| Crystal | Space group | Case | Theory | Remark | Formation energy [eV atom⁻¹] |
|---|---|---|---|---|---|
| TiMoN | I41md | - | PBE | doubtful: it includes the strain energy of another functional's geometry | -0.94 |
| W2S3Se | No. 6 | 2D slab, 1 layer thick | PBE+D3(BJ) | - | -0.76 |